## Pt2SnSb3 (Pm), neutral Pt vacancy (next to 4 Sb and 2 Sn), 24-atom cell
r²SCAN results
average outward relaxation of the first-neighbor shell around the defect: -0.065 Å
largest displacement magnitude among host-lattice atoms: 0.149 Å

## CaRhCoP2 (I-4m2)
PBEsol+DMFT results
maximum long-time d-shell magnetic moment in the paramagnetic phase: 0.374 Bohr magnetons
instantaneous d-shell moment (maximum over sites): 1.406 Bohr magnetons
quasi-particle mass in units of the bare band mass: 1.468

## PbC4O4 (I41/amd), neutral C vacancy (3-fold site), 36-atom cell, from the pure elements
HSE06 results
energy of formation: 1.75 eV

## Cu4Mg2Ca, film, in (100) orientation,, about 13 Å thick (on the ordered crystal's own axes)
PBEsol results
a-axis lattice constant: 5.351 Å
lattice constant b: 6.569 Å
⟨d_NN⟩: 2.534 Å
z_max − z_min of the atomic positions: 11.94 Å

## HfK2H2F4 (Amm2)
LDA results
remark: doubtful
direction-averaged hole mass m_h (harmonic mean): 3.140 m_0

## Ca6O5F (C2/m), chlorine substituting for oxygen (site 3 of 3), 1 in 15
HSE06 results
remark: doubtful: the run may have ended in a false, metastable or unconverged electronic or spin state
average DOS within approximately ±0.4 eV of the Fermi level: 0.204 states/eV per atom

## Y4AsSe3 (I4/mmm)
PBEsol results
average DOS within approximately ±0.4 eV of the Fermi level: 0.410 states/eV per atom

## copper niobate (P-1), (100) surface plane, 10.9 Å film
r²SCAN results
remark: not the ground state
E_vac − E_CBM: 5.19 eV

## Co3RuLa2 (P6_3/mmc), silver substituting for ruthenium, 1 in 6
vdW-DF2 results
average DOS within approximately ±0.4 eV of the Fermi level: 1.625 states/eV per atom

## AlIn6As2Sb5 (Cm), neutral indium on the antimony site (site 1 of 5), 42-atom cell, from the pure elements
MS-B86bl results
remark: doubtful: it includes the strain energy of another functional's geometry
energy of formation: 1.41 eV

## MnPdSrGe2 (I-4m2), (100) surface plane, 4.3 Å film
HSE06 results
remark: doubtful: it includes the strain energy of another functional's geometry
surface energy σ: 0.99 J/m²

## AlYSi2 (P-3m1), (10-11) surface plane, 10.1 Å film
vdW-DF2 results
average DOS within approximately ±0.2 eV of the Fermi level: 0.478 states/eV per atom

## CoAuIn2Sb2 (R-3m)
r2SCAN+rVV10 results
average DOS within approximately ±0.2 eV of the Fermi level: 0.439 states/eV per atom

## RuSbAs (P21/c)
LDA results
remark: doubtful: it includes the strain energy of another functional's geometry
enthalpy of formation: -0.24 eV per atom

## ferroelectric LiNbO3 (R3c), As substituting for Li, 1 in 8
r²SCAN results
remark: doubtful: the moment doesn't fit the electron count, so bands are partly filled on this k-mesh
calculated largest spacing between adjacent energy levels near the Fermi level: 2.396 eV
calculated energy of the lowest unoccupied state relative to the highest occupied state: 0.000 eV
measured: undoped LiNbO3 (trigonal, R3c): band gap = 4.0 eV

## ThK2F6 (P-62m)
HSE06 results
calculated largest spacing between adjacent energy levels near the Fermi level: 8.868 eV
calculated energy of the lowest unoccupied state relative to the highest occupied state: 8.868 eV